First-principles data

At the r²SCAN level, the Σ7 (21-30)[0001] symmetric tilt grain boundary in hcp Ti (remark: not checked against measurements; r2SCAN puts another bulk phase lower; a lower structure may exist; may depend on the cell's size; the boundary is a wide layer) shows a work of separation relative to the crystal's relaxed free surfaces of 3.61 J/m².
According to HSE06, an interstitial H2O (molecular or as 2 OH) in amorphous InGaZnO₄ quenched at 3 K/ps (at a site beside a void where it rests at charge 0 as two hydroxyls, with O bonded to Ga at 1.91 Å, Zn at 2.01 Å, Zn at 2.09 Å, and O bonded to Ga at 2.01 Å, In at 2.26 Å, Fermi level at the conduction band minimum, against water vapour) (remark: a learned potential made the glass; not checked against measurements, and a related check on crystals missed; without dispersion; one site in one model) has a defect formation energy E^f[X^q] for q = 0 of -1.14 eV.